DFT results

DFT (PBEsol) predicts that a (010)-oriented surface of M-type TaGdO4 (C2/c) (16.5-Å-thick slab) has a calculated band gap of 2.55 eV.